According to DFT-r2SCAN, Ag2CdSiS4 [I-42m] has a formation energy E_f of the most favorable swap defect between two different elements of 0.23 eV.

According to r²SCAN+rVV10, orthorhombic Y₄CdS₂ [#63] has a magnetic moment of 0.00 Bohr magnetons per atom.

According to DFT-r2SCAN, monoclinic Ca₁₆OsSi₇O₃₂ [#8] has a magnetic moment of 0.00 Bohr magnetons per atom.

According to r²SCAN+rVV10, orthorhombic TaFeP [#62] has a shear modulus G of 163 GPa and an elastic modulus (E) of 412 GPa.

At the DFT-r2SCAN level, monoclinic La₅Si₃ [#12] shows a computed E_g of 0.00 eV. Measurements on La5Si3 (I4/mcm) find a band gap of 0 eV (a metal, no gap).

At the DFT-r2SCAN level, monoclinic CaAg₁₀Al₂ [#12] shows a magnetic moment of 0.00 Bohr magnetons per atom.

At the DFT-r2SCAN level, orthorhombic SrTi₂O₅ [#63] shows a separation between the self-trapped electron level and the bottom of the conduction band of 0.75 eV, a self-trapping energy of the electron polaron of 0.22 eV and an energy level below the CBM of an electron self-trapped on Ti of 0.75 eV.

At the r²SCAN+rVV10 level, witherite (BaCO3) [Pnma] shows a density of 4.40 g/cm³, an E_compound − E_competing phases of -390 meV per atom and a cohesive energy (E_coh) of 6.19 eV per atom. As measured, it has a density of 4.308 g/cm³ (witherite, calculated from unit cell).

At the DFT-HSE06 level, tetragonal NbSiO₄ [#88] shows a computed E_g of 2.94 eV.

At the DFT-r2SCAN level, tetragonal Rb₃Hg₂Cl₇ [#139] shows a shear modulus G of 8 GPa and an elastic modulus (E) of 22 GPa.

According to r²SCAN+rVV10, calcite-type gallium orthoborate has a CB to CB+1 separation ΔE at the CBM k-point of 2.14 eV, a minimum splitting between the top two valence bands near the VBM of 0.00 eV, a lowest hole effective mass in any crystal direction of 2.11 m_0, an effective hole mass m_h* along the direction of largest mass of 3.20 m_0, an absolute VBM offset between spin channels of 0.00 eV and a splitting between the top two valence bands at the VBM of 0.00 eV.

According to DFT-r2SCAN, tetragonal Al₂GeTe [#122] (remark: no self-trapped carrier was found) has an E_ST (hole) of 0.00 eV.

According to DFT-r2SCAN, orthorhombic Ca₃Co₂O₇ [#36] has a computed E_g of 0.44 eV.

According to DFT-r2SCAN, the (120) surface of Mg2GeO4 [Imma] has a valence band maximum below the vacuum level of 5.18 eV.

According to r²SCAN+U+rVV10, rhombohedral Cr₂Ta₂O₁₁ [#166] has an average volume per atom of 14.0 A^3/atom.

According to DFT-r2SCAN, the (114) surface of CoPd7 [I4/mmm] (remark: on (114), O next to Co, H to Pd) has a dissociation barrier of adsorbed H₂O (r2SCAN) of 0.82 eV, a H₂O dissociation barrier starting from the gas-phase molecule at the r2SCAN level of 0.26 eV and a H₂O dissociation TS energy (r2SCAN) of 0.261 eV.

According to DFT-r2SCAN, rhombohedral Cu₃Sn₃S₈ [#166] has a magnetic moment of 0.07 Bohr magnetons per atom.

At the the study of doping limits (r²SCAN, against HSE06's band edges) level, rhombohedral LiGe₃SbTe₅ [#160] shows an n-type doping limit below the conduction band minimum of 1.03 eV and a p-type pinning level E_pin − E_VBM of 0.26 eV.

According to DFT-r2SCAN, tetragonal Rb₃TaO₄ [#121] has a formation enthalpy of -2.38 eV per atom.

At the DFT-HSE06 level, monoclinic HoCl₂F [#15] (remark: 4f levels left out) shows a computed E_g of 6.32 eV.

According to DFT-r2SCAN, tetragonal ordered ZnSn₀.₅Ge₀.₅P₂ [#82] has a B_0 of 79 GPa.

According to DFT-r2SCAN, cubic V₆GaSn [#200] has a shear modulus G of 72 GPa and an elastic modulus (E) of 182 GPa.

According to DFT-r2SCAN, SrRh4As12 [Im-3] has a shear modulus G of 67 GPa and an elastic modulus (E) of 169 GPa.

According to DFT-r2SCAN, tetragonal ScNi₂Ge₃ [#139] has a shear modulus G of 55 GPa and an elastic modulus (E) of 145 GPa.